{"formula": "GeO2 (germanium oxide)", "sg": "Pn-3m", "xc": "B3LYP", "formation energy per atom [eV atom⁻¹]": -1.4, "experiment": "GeO2 (phase not stated): formation enthalpy = -551 kJ/mol, or -1.9 eV/atom (298 K)"}
{"formula": "V3N", "sg": "R-3c", "xc": "r2SCAN meta-GGA", "formation energy per atom [eV atom⁻¹]": -0.8}
{"formula": "Zn2AuAlTe4", "sg": "Pmn21", "xc": "r2SCAN+rVV10", "formation energy per atom [eV atom⁻¹]": -0.4}
{"formula": "Hf3Zr4GeO16", "sg": "P-4", "xc": "HSE06 hybrid DFT", "formation energy per atom [eV atom⁻¹]": -3.4}